ordered Zr0.25Ti0.75As (space group P3m1, no. 156) by r²SCAN → D_calc 6.14 g/cc, decomposition energy (negative if stable) 9 meV per atom, E_coh 5.02 eV atom⁻¹, total density of states (TDOS) at EF 0.44 per eV per atom
ThSiTe (space group I4/mmm) by r2SCAN+rVV10 → D_calc 8.08 g/cc, decomposition energy (negative if stable) 30 meV per atom, E_coh 5.58 eV atom⁻¹, total density of states (TDOS) at EF 0.20 per eV per atom [experimental value: ThSiTe (tetragonal): density 8.07 g/cm³ (powder, calculated from X-ray cell)]
YSc3S6 (space group P21/m, no. 11) by r2SCAN+rVV10 → D_calc 3.43 g/cc, decomposition energy (negative if stable) 14 meV per atom, E_coh 5.79 eV atom⁻¹
Zn3Mo2O9 (space group P21/m, no. 11) by r2SCAN+U → D_calc 4.31 g/cc, decomposition energy (negative if stable) 13 meV per atom
HoTl (space group Pm-3m, no. 221) by r²SCAN → D_calc 11.61 g/cc, decomposition energy (negative if stable) 23 meV per atom, total density of states (TDOS) at EF 0.71 per eV per atom
Pd8Ge (space group I4/mmm, no. 139) by r2SCAN+rVV10 → D_calc 11.67 g/cc, decomposition energy (negative if stable) 39 meV per atom, E_coh 4.58 eV atom⁻¹, total density of states (TDOS) at EF 1.15 per eV per atom
SrAlO(BO3) (space group Ccc2) by PBEsol → D_calc 3.17 g/cc, decomposition energy (negative if stable) 22 meV per atom
CaHf4Se8 (space group R-3m, no. 166) by r²SCAN → D_calc 6.80 g/cc, decomposition energy (negative if stable) -1 meV per atom, E_coh 5.31 eV atom⁻¹, total density of states (TDOS) at EF 0.32 per eV per atom
wurtzite-stannite Cu2HgSiS4 by r²SCAN → D_calc 5.23 g/cc, decomposition energy (negative if stable) -2 meV per atom, E_coh 3.59 eV atom⁻¹ [experimental value: density 5.218 g/cm³ (wurtz-stannite, 300 K, X-ray)]
tetragonal chalcocite (dicopper sulfide) by r2SCAN+rVV10 → D_calc 6.14 g/cc, decomposition energy (negative if stable) 26 meV per atom, E_coh 3.98 eV atom⁻¹ [experimental value: density 5.93 g/cm³ (tetragonal, quenched high-pressure form, specific gravity); Cu2S (phase not stated): cohesive energy 3.55 eV per atom (heats of formation)]
TlLaS2 (space group R-3m, no. 166) by r2SCAN+rVV10 → D_calc 5.86 g/cc, decomposition energy (negative if stable) 8 meV per atom, E_coh 4.92 eV atom⁻¹
Ca6VO8 (space group Fm-3m) by r2SCAN+U → D_calc 3.36 g/cc, decomposition energy (negative if stable) 28 meV per atom